{"formula": "Ta₂ReTe₂", "sg": "I4/mmm", "xc": "r2SCAN+rVV10", "net magnetic moment [μB/atom]": 0.0}
{"formula": "ZnC2N3", "sg": "P-1", "xc": "optB86b-vdW", "net magnetic moment [μB/atom]": 0.0}
{"formula": "Th₂SiI₂", "sg": "P-3m1", "xc": "rev-vdW-DF2", "net magnetic moment [μB/atom]": 0.0}
{"formula": "Sc₂NS", "sg": "R-3m", "xc": "PBEsol", "net magnetic moment [μB/atom]": 0.0}
{"formula": "Li4IrH3", "sg": "P-3m1", "xc": "r2SCAN", "net magnetic moment [μB/atom]": 0.0}
{"formula": "NaGeTaO₅", "sg": "C2/c", "xc": "r2SCAN+rVV10", "net magnetic moment [μB/atom]": 0.0}
{"formula": "WGeSi", "sg": "I4mm", "xc": "r2SCAN", "net magnetic moment [μB/atom]": 0.0}
{"formula": "HgZn₂S₃", "sg": "P6₁", "xc": "r2SCAN+rVV10", "net magnetic moment [μB/atom]": 0.0}
{"formula": "NiTa₂Te₅", "sg": "Cmcm", "xc": "r2SCAN+rVV10", "net magnetic moment [μB/atom]": 0.0}
{"formula": "SnI2O6F2", "sg": "P21", "xc": "r2SCAN+rVV10", "net magnetic moment [μB/atom]": 0.0}
{"formula": "YAgMgCl₆", "sg": "P312", "xc": "r2SCAN+rVV10", "net magnetic moment [μB/atom]": 0.0}
{"formula": "PdTl₆O₂", "sg": "P-31m", "xc": "HSE06", "net magnetic moment [μB/atom]": 0.0}
{"formula": "NiZn3", "sg": "I4/mmm", "xc": "r2SCAN", "net magnetic moment [μB/atom]": 0.0}
{"formula": "CaRuSi", "sg": "P4/nmm", "xc": "r2SCAN", "net magnetic moment [μB/atom]": 0.0}
{"formula": "Na₂Pb₂O₃", "sg": "C2/m", "xc": "r2SCAN", "net magnetic moment [μB/atom]": 0.0}
{"formula": "NaZrS₂", "sg": "P-3m1", "xc": "r2SCAN", "net magnetic moment [μB/atom]": 0.0}
{"formula": "pyrite-type SiN₂", "xc": "r2SCAN", "net magnetic moment [μB/atom]": 0.0}
{"formula": "Sc₂NCl₂", "sg": "P-3m1", "xc": "r2SCAN+rVV10", "net magnetic moment [μB/atom]": 0.0}
{"formula": "Ba₂SrCrN₃", "sg": "P2₁/m", "xc": "r2SCAN+rVV10", "net magnetic moment [μB/atom]": 0.0}
{"formula": "K₂Sc₂Se₃S", "sg": "Pm", "xc": "r2SCAN+rVV10", "net magnetic moment [μB/atom]": 0.0}
{"formula": "LiNbS2", "sg": "R3m", "xc": "r2SCAN", "net magnetic moment [μB/atom]": 0.0}
{"formula": "SrIrN", "sg": "P4/mmm", "xc": "r2SCAN+D3", "net magnetic moment [μB/atom]": 0.0}
{"formula": "IrSiP", "sg": "Pmn2₁", "xc": "vdW-DF3-opt2", "net magnetic moment [μB/atom]": 0.0}
{"formula": "BaBeSn₃", "sg": "Pm-3m", "xc": "r2SCAN", "net magnetic moment [μB/atom]": 0.0}